At the r²SCAN+rVV10 level, In4Sb3Se in I-42m (remark: with most of the surface rearranged) shows a proportion of the equilibrium crystal habit covered by {001} faces of 1 %. According to r2SCAN, Hf₃Si₂ in #127 has a proportion of the equilibrium crystal habit covered by {001} faces of 0.9 %. According to PBEsol, VCrGeC in P-3m1 (face: (0 0 1)) has a proportion of the equilibrium crystal habit covered by {001} faces of 9.8 %. At the r2SCAN level, Hf₂Zr₈MnBi₅ in #97 shows a proportion of the equilibrium crystal habit covered by {001} faces of 1.6 %. At the r²SCAN+rVV10 level, Cs₂HgPtBr₆ in #139 shows a proportion of the equilibrium crystal habit covered by {001} faces of 2.4 %. According to r²SCAN+rVV10, In4As3Se in I-42m has a proportion of the equilibrium crystal habit covered by {001} faces of 0.5 %. At the r2SCAN level, anti-K2NiF4-type Ca₄As₂O shows a proportion of the equilibrium crystal habit covered by {001} faces of 33.1 %. According to r²SCAN+rVV10, Cu₂BeGeSe₄ in #121 has a proportion of the equilibrium crystal habit covered by {001} faces of 7.2 %. According to r²SCAN+rVV10, YMnSi in #129 (face: (0 0 1)) has a proportion of the equilibrium crystal habit covered by {001} faces of 25 %. According to r²SCAN+rVV10, Y5Ni2Bi in I4/mcm has a proportion of the equilibrium crystal habit covered by {001} faces of 18 %. At the r2SCAN level, EuC₂ in #139 shows a proportion of the equilibrium crystal habit covered by {001} faces of 26.6 %. At the r2SCAN level, Ti₂Ag in #139 (face: (0 0 1)) shows a proportion of the equilibrium crystal habit covered by {001} faces of 20 %. At the r²SCAN+rVV10 level, Ga2BiP in P-4m2 shows a proportion of the equilibrium crystal habit covered by {001} faces of 0.0 %.